First-principles data

| compound | symmetry | system | theory | remark | result |
|---|---|---|---|---|---|
| dissociation of adsorbed Ta(NH)Cl4 to adsorbed TaCl4 and NH on N-terminated ε-TaN(10-11) | - | - | rev-vdW-DF2 | the saddle has no imaginary mode on a rigid slab; the barrier may be too low, as DFT didn't follow the whole path | Ta-N bond length in the transition state (breaking bond) 3.15 angstrom |
| hydrogen-passivated (2×1) reconstruction of the silicon (001) surface, outside the reaction site | - | reaction AsHC(CH3)3* → AsH2* + CH2C(CH3)2(g) (β-hydride elimination; the group's β H atom goes to the As atom that bore the alkyl) at the two atoms of one dimer (Si-AsHC(CH3)3 and Si-H), 2.36 nm² surface cell | RPBE//r2SCAN+rVV10 | not checked against measurements; a lower path may exist; a spin crossing wasn't calculated; a structure isn't fully relaxed; its electronic state is in doubt; the saddle may be that of another motion | E_a 1.68 eV; reverse barrier from the adsorbed products 1.37 eV |
| amorphous InGaZnO_x (In/Ga/Zn molar ratio 5/1/3) | - | In atom (with a share of the trapped electrons; neighbours O at 2.10, 2.17, 2.21 and 2.33 Å; nearest metal In at 2.90 Å; 1.83 Å from the defect) at an O vacancy with one H 2.5 Å away (charge -1; as H on metal; the missing O was bonded to 3 In and 1 Zn; the metals nearest to the vacant site are In at 1.6 Å, In at 1.8 Å, Zn at 2.7 Å, In at 2.7 Å and In at 3.3 Å) | DFT-r2SCAN | not checked against measurements; a learned potential made the glass; metals trap two of the electrons, and in HSE06 such forms are almost never as stable as charge +1; without the cell's charged background, about 0.2 eV higher per unit of positive charge; with the core hole its sign may differ | In 1s binding energy shift without final-state effects, relative to the In average in the defect-free film 0.24 eV; In 1s binding energy shift in the initial-state approximation, relative to the same atom without the defect 0.13 eV |
| zinc-blende GaP | F-43m, no. 216 | substitutional copper on the gallium site (Cu(Ga)), charge -1, spin 1/2, about C1 symmetry, nucleus: P with 1 Cu at 2.30 Å and 3 Ga at 2.34 to 2.36 Å, 2.3 Å from the atom with the most spin | r2SCAN on HSE06 geometries | - | Voronoi spin population of the atom 0.199 electrons |
| pristine iridium (111) substrate | - | Al atom (in C2H6Al; bonded to 2 C, and to 3 Ir of the surface) of the adsorbed product of the step AlHMe2 → AlMe2* + H*, coverage 0.98 × 10¹⁴ cm⁻² | RPBE ΔSCF on r2SCAN+rVV10 geometries | not checked against measurements; the product may have lower forms | core-level Al 2p3/2 binding-energy shift (relative to Al bonded to H and 2 C in gaseous AlHMe2, after adding the adsorbate-free surface's work function) -1.78 eV |
| ordered Ga0.25Al0.75P | P-43m, no. 215 | palladium interstitial (Pd(i)), alloy with ordered site occupancies | DFT-r2SCAN | this charge state isn't settled | Q_Bader(Pd), q = +2 -0.16 e |
| gas-phase dissociative ionization e⁻ + Pt(NH2)(acac) → Pt(acac) + NH2⁺ + 2 e⁻ | - | acac: acetylacetonato | PBE0-D3(BJ)//ωB97X-D3(BJ) | not checked against measurements | thermochemical onset at 0 K 14.70 eV |
| hydroxyl-terminated wurtzite ZnO(0001) with bridging OH at a surface density of 5.6 nm⁻² | - | N atom (in C4H12InN2; bonded to 2 C and In) of the adsorbed product of the step O-H* + In(NMe2)3 → O-In(NMe2)2* + HNMe2, coverage 0.92 × 10¹⁴ cm⁻² | r2SCAN ΔSCF on r2SCAN+rVV10 geometries | its lab check passed, but had no case like this; the slab has an unscreened polarization field; the slab's own field lowers the top's lines by roughly 0.2 eV against the substrate's; the product may have lower forms | E_B(N 1s) (adsorbate-free surface E_vac = 0, calibrated to one experimental line) 400.45 eV |
| ordered AlSb0.5As0.5 | P-4m2, no. 115 | nickel interstitial (Ni(i)), alloy with ordered site occupancies | DFT-HSE06 | a lower state may be missing; this method missed its lab check | most positive stable charge state 1 e; q_min (lowest stable charge state) 0.00 e |
| amorphous InGaZnO_x (In/Ga/Zn molar ratio 3/1/1) | - | O atom (bonded to 3 In and 1 Zn; 2.74 Å from the defect) at an O vacancy (charge 0; the missing O was bonded to 2 In, 1 Ga and 1 Zn; nearest metals Ga at 1.4 Å, In at 2.0 Å, In at 2.2 Å, Zn at 2.6 Å and Ga at 3.2 Å) | DFT-r2SCAN | not checked against measurements; a learned potential made the glass; it may ionize in a larger cell; with the core hole its sign may differ | O 1s binding energy shift without final-state effects, relative to the O average in the defect-free film 0.62 eV; O 1s binding energy shift in the initial-state approximation, relative to the same atom without the defect 0.10 eV |
| amorphous In-Ga oxide (In:Ga = 1:1) | - | O atom (bonded to 3 In; 3.03 Å from the defect) at an O vacancy with one H 2.6 Å away (charge -1; as H on metal; the missing O was bonded to 2 In and 1 Ga; the metals nearest to the vacant site are Ga at 1.6 Å, In at 1.9 Å, In at 2.0 Å, Ga at 3.6 Å and In at 3.7 Å) | DFT-r2SCAN | not checked against measurements; a learned potential made the glass; metals trap two of the electrons, and in HSE06 such forms are almost never as stable as charge +1; without the cell's charged background, about 0.2 eV higher per unit of positive charge; with the core hole its sign may differ | O 1s binding energy shift without final-state effects, relative to the O average in the defect-free film -0.45 eV; O 1s binding energy shift in the initial-state approximation, relative to the same atom without the defect 0.02 eV |
| antipolar orthorhombic (Pbca) Hf0.5Zr0.5O2 co-doped with 6.25 cat.% Ge and 6.25 cat.% Ce | - | zero stress, one Hf14Zr14Ge2Ce2O64 special quasirandom structure (SQS) | DFT-r2SCAN | not checked against measurements | energy above the polar orthorhombic phase (Pca2_1) 16.4 meV per formula unit |
| OH-terminated m-ZrO2(-111) (4.5 bridging OH nm⁻²) | - | C atom (bonded to 3 H and Pt; one of 3 alike) of intact adsorbed Pt(MeCp)Me3, coverage 0.75 × 10¹⁴ cm⁻² | r2SCAN ΔSCF on r2SCAN+rVV10 geometries | not checked against measurements | core-level C 1s binding-energy shift (relative to C bonded to 3 H and Pt in gaseous Pt(MeCp)Me3) -0.57 eV; initial-state part of the C 1s shift (relative to C bonded to 3 H and Pt in gaseous Pt(MeCp)Me3) 0.26 eV; final-state (screening) part of the C 1s shift (relative to C bonded to 3 H and Pt in gaseous Pt(MeCp)Me3) -0.83 eV |
| perovskite superlattice with SrTiO3 and SrHfO3 layered parallel to the (001) plane | - | 2 and 2 cation planes in turn, stress-free, space group Pmc21 | r2SCAN+rVV10 | not checked against measurements | maximum O displacement from the ideal position 0.52 angstrom |
| V_N near the Si3N4/GaN(1-100) interface | - | within a-Si3N4, 2.5 Å beyond interface 2, first shell of 3 Si | HISS | one site in one model; a metastable level in HSE06; not converged with the cell's size; the same calculation in HSE06 missed its lab check | Fermi level position above the GaN VBM where the stable charge state changes between +3 and +2 2.01 eV |
| post-reactive complex for GaF3 + SiCl4 → GaClF2 + SiCl3F (ligand exchange, gas phase) | - | singlet state | ωB97X-D3(BJ) | - | silicon–fluorine distance for the bond that the reaction forms 1.63 angstrom; Mayer bond order for the silicon–fluorine bond established in the course of the reaction 0.96 |
| isolated slab with 8 metal-atom layers built from bulk ferroelectric Pca21 HfO2 in the (011) orientation | - | polar axis: c, adsorbed H2O: 5 per face, cell area: 37 Å² | PBEsol on r2SCAN+rVV10 geometries | the same calculation in r2SCAN+rVV10 missed its lab check; includes the effect of the field from its faces' net charge; the bare film is only metastable | E_ads per H2O on the clean slab (negative if exothermic) -1.157 eV |
| wurtzite GaN | - | iron–silicon complex (Fe(Ga)–Si(Ga)), charge 0, C1 symmetry, local vibrational mode: the 3rd highest of 8, mainly a stretch of N-Si | HSE06 at r2SCAN's lattice | may lie within the host's longitudinal optical band | harmonic vibrational frequency 772 cm⁻¹ |
| Rh_Si in TiSi(210) (Si/Ti-terminated, site depth 5.0 Å) | - | axes labelled so that b < c < a | r2SCAN+rVV10 on rescaled rev-vdW-DF2 geometries | the same calculation in rev-vdW-DF2 missed its lab check on pure metals | Rh-for-Si substitution energy vs. solid rhodium and silicon 0.99 eV |
| dissociation of [Fe(C4H5O6)(H2O)4]⁺ into [Fe(C4H4O6)(H2O)3], H2O and H⁺ in water | - | ligand, in any protonation state: L-tartrate | PBE0-D3(BJ)/SMD//B3LYP-D4 with 12 explicit outer waters | the same calculation in ωB97M-V/SMD missed its lab check; the method's mean absolute error on like measurements is 2.2 log units | pK_a at 25 °C -0.7 |
| the reaction Ti(CH3NCH2)(N(CH3)2)3* → Ti(N(CH3)2)3* + CH3NCH2* on Si/Ti-terminated Ti5Si3(0001) | - | - | RPBE//rev-vdW-DF2 | this method puts whole depositions too far uphill; the program warned about an electronic state | reaction energy relative to isolated adsorbed species, without coadsorbate interactions -1.16 eV |
| 4H-SiC | - | carbon on the silicon site neighboring substitutional vanadium on the silicon site, 4H polytype, charge -1, C1 symmetry, atom: the defect's C, with 4 C as neighbours | DFT-r2SCAN | the defect has a further local mode, which wasn't calculated | highest single-atom vibrational wavenumber with all other atoms frozen 732 cm⁻¹; second-highest vibrational wavenumber from the single-atom partial Hessian (all other atoms frozen) 681 cm⁻¹; lowest principal Einstein frequency of the atom with the rest of the lattice held fixed 669 cm⁻¹ |
| zinc-blende SiGe | F-43m | interstitial Co, an ordered alloy, charge +1, spin 1, about Td symmetry | DFT-HSE06 | - | net spin magnetization summed over all Co sites 1.85 electrons; net spin magnetization summed over all Ge sites -0.03 electrons; net spin magnetization summed over all Si sites 0.18 electrons |
| transformation of In(NH2)2(NH3)(NHIn(NH2)2(NH3)) into In(NH2)2(NH3)(OOH) and In(NH2)3(NH3) by reaction with H2O2 under aqueous conditions | - | 1 M in pure H2O, no dissociation, no explicit solvent waters | DLPNO-CCSD(T)/CBS//B3LYP-D4 plus ωB97M-V/SMD solvation | checked against only a few measurements | reaction free energy at 25 °C -23.3 kJ/mol |
| hydrogenated amorphous silicon, with 10% H (modelled as H12Si108) | - | reaction Si-H + NH3 → Si-NH2 + H2 of one molecule with one Si-H bond, at one 1.5 Å bond picked as typical, with the attacked Si bonded to H at 1.50, Si at 2.30, Si at 2.32 and Si at 2.32 Å, and the leaving H to 1 Si, with the molecule beside it, before it reacts | r2SCAN+rVV10 | a learned potential made the glass; other bonds change too | leaving-group distance d(Si–H_lg) at the attacked Si 1.49 angstrom; Si–N_mol distance at the attacked Si 3.97 angstrom; separation between the incoming molecule's N and the transferred H 1.03 angstrom; distance between the leaving H and the transferred H 1.88 angstrom |
| substitutional F on the O site in amorphous In-Ga-O (In:Ga = 1:5) | - | former O site (4 × Ga, originally 1.89, 1.93, 2.06, 2.28 Å), E_F at CB edge, vs. 1/2 F2 and 1/2 O2 | DFT-HSE06 | a learned potential made the glass; not checked against measurements; one site in one model; includes a lasting rearrangement of the glass | E_form, charge state +1 -1.06 eV |
| the reaction MoF5* + Al* → MoF4* + AlF* on Mo(110) precovered with 14.3 Al per nm² | - | 1.12 nm² cell | rev-vdW-DF2 | - | Mo-F bond length in the transition state (breaking bond) 2.56 angstrom; F–Al distance in the transition state, forming bond 2.74 angstrom; imaginary frequency of the transition state (magnitude, rigid slab) 59 cm⁻¹; total net Bader charge of the adsorbed species in the TS geometry -3.06 e; ZPE difference between transition state and initial state -0.01 eV |
| antipolar orthorhombic (Pbca) ZrO2 co-doped with 3.12 cat.% Si and 3.12 cat.% Ti | - | zero stress, one Zr30SiTiO64 special quasirandom structure (SQS) | r2SCAN+rVV10 | not checked against measurements | smallest pseudocubic lattice constant 5.012 angstrom; second-longest pseudocubic lattice parameter 5.074 angstrom; largest pseudocubic lattice parameter 5.231 angstrom |
| vitreous Ta3N5 | - | reaction Ta-N + CH3OH → Ta-OCH3 + H-N of one molecule with one Ta-N bond, single reaction site picked for a low TS: breaking bond 1.98 Å, first shell of attacked Ta 5 N, first shell of leaving N 3 Ta, angles to the bond at leaving atom 95° and 159° | r2SCAN+rVV10 | barely checked against measurements; a learned potential made the glass; other bonds change too; probably about 0.2 eV too low, to judge by coupled cluster on molecules; the search is unsure in glasses with a metal; the attacked bond doesn't fully break | energy of the activated complex relative to the free gas and the bare glass 1.06 eV |
| amorphous GaZnO_x (Ga/Zn = 5/1) | - | O atom (neighbours Ga at 1.80 Å (which has 4 O), Ga at 1.82 Å (5 O), Zn at 2.09 Å (5 O); 3.04 Å from the defect) at an O vacancy (charge +2; the missing O was bonded to 3 Ga; nearest metals Ga at 2.6 Å, Ga at 2.7 Å, Ga at 2.8 Å, Ga at 3.0 Å and Ga at 3.4 Å), 1 eV broadening, energies calibrated against the measured ZnO peak | r2SCAN with a full core hole | such values missed their lab check; a learned potential made the glass | E_onset (O K-edge, σ = 0.25 Mb) 532.40 eV; intensity-weighted mean energy of the O K-edge absorption (528–548 eV) 539.07 eV; location of the 1st of 2 maxima in the O K-edge absorption cross-section 534.8 eV; O K-edge NEXAFS peak energy (2nd peak out of 2) 540.4 eV |
| gas-phase dissociative electron attachment e⁻ + GeF(hmds) → Ge(hmds) + F⁻ | - | hmds: bis(trimethylsilyl)amido | r2SCAN-D4//ωB97X-D3(BJ) | not checked against measurements | thermochemical onset at 0 K 2.25 eV |
| rutile TiO2 | P4_2/mnm, no. 136 | substitutional fluorine on the oxygen site (F(O)), total spin moment of 0 μB in the +1 charge state and 1 μB in the 0 charge state | HISS + one-dimensional multiphonon theory with HSE06 coupling | depends on the cell's size; from an extrapolated curve; other routes probably dominate; such values missed their lab check badly, and real capture can be far faster | direct multiphonon electron capture cross-section at room temperature, charge state +1 4.3e-16 cm² |